K2PtCl4 (space group P4/mmm), Sb substituting for Pt, 25% Sb; PBE (remark: doubtful); calculated widest gap near the Fermi level 1.340 eV; calculated gap between filled and empty levels 0.412 eV
Sn2SSe (space group R-3m), (11-20) facet, 8.3 Å film; PBEsol; ionization potential 4.6 eV
Cd3Zn2SSe2Te2 (space group Cm); PBE; volume 29 Å³/atom
ZnMg2CdO4 (space group Pm), neutral native cadmium interstitial, 32-atom cell; r2SCAN; largest shift of a host atom 1.715 Å
TaNbSi2 (space group Pmm2), silicon-site gallium (next to 2 Nb, 6 Si and 4 Ta), 25% Ga; PBEsol; lattice constant a 3.170 Å; lattice constant b 4.114 Å; lattice constant c 4.854 Å; mean distance from the doped site to its 12 nearest neighbours 2.854 Å; change in volume per atom 1.250 %
BN, Ge substituting for N in a sheet, 1 in 16; PBEsol+D3(BJ); electron affinity 4.7 eV
wurtzite MgS (space group P63mc), (10-10) surface, 7.0 Å film; LAK; ionization potential 6.6 eV
SnSi4C5 (space group P3m1); PET-OMat-S (machine-learned potential); shear modulus (Hill average) 154.3 GPa; Young's modulus (Hill average) 359.4 GPa; elastic constant C11 391.5 GPa; elastic constant C12 81.12 GPa; elastic constant C13 46.17 GPa; elastic constant C33 478.9 GPa